At the HSE level, a (001) film of Ba3Au2Ge4 (about 9 Å thick (on the ordered crystal's own axes), with La for the outermost Ba) shows a computed electronic band gap of 0.00 eV.

According to GGA-PBEsol, Ca2GaAl2 (space group C2/m) has an average DOS within approximately ±0.4 eV of the Fermi level of 0.476 states/eV per atom.

At the r²SCAN level, Sc on the Sr site (Sc_Sr) in SrCu2B2O6 (space group I4/mcm) (substitution level 1/4) (remark: not the ground state) shows a net μ_spin per cell of 7 Bohr magnetons and a maximum local spin moment of 0.660 Bohr magnetons.

At the r²SCAN+rVV10 level, a neutral Zr vacancy defect (v_Zr) in a sheet of ZrSHBr (calculated in a cell of 48 atoms) (remark: doubtful) shows an ionization potential of 5.25 eV.

At the PBEsol+DMFT level, I on the Se site (I_Se) (next to 4 In) in MgMnIn4Se8 (space group R3m) (substitution level 1/16) (remark: not the ground state) shows a maximum PM-phase persistent d-shell moment of 4.444 Bohr magnetons and a maximum instantaneous local moment of a d shell of 4.490 Bohr magnetons.

At the SevenNet-l3i5 (machine-learned potential) level, Nb8Pt (space group I4/mmm) shows a mean atomic volume of 18.1 A^3/atom.

According to HSE, BaRh2Zn(11-20) (space group R-3m) (8.8 Å thick) has an electron work function of 3.19 eV.

According to r²SCAN+D3(BJ)-ATM, a neutral native Se interstitial (Se_i) in HfZr3S6Se2 (space group P1) (24-atom cell, μi = μi(pure element)) (remark: doubtful: it includes the strain energy of another functional's geometry) has a defect formation enthalpy ΔHf of 1.64 eV.

According to HSE, a neutral Ga vacancy defect (v_Ga) in MgLaGa2Al (space group I-4m2) (25-atom cell, μi = μi(pure element)) (remark: doubtful: it includes the strain energy of another functional's geometry) has a defect formation enthalpy ΔHf of 0.85 eV.

At the PET-OMat-S (machine-learned potential) level, Ca3Au6Si2Ge4 (space group Fmm2) shows a bulk modulus K of 75 GPa.

According to TM, CaBiO2I (space group Cmcm) has an electron band mass of 0.60 mₑ.

According to r²SCAN, a neutral Ca-on-Cu antisite defect (Ca_Cu) in CaPt3Cu2 (space group P6/mmm) (calculated in a cell of 36 atoms) has an average outward breathing displacement of the defect's nearest neighbours of 0.140 angstrom and a maximum change in position of a host atom of 0.251 angstrom.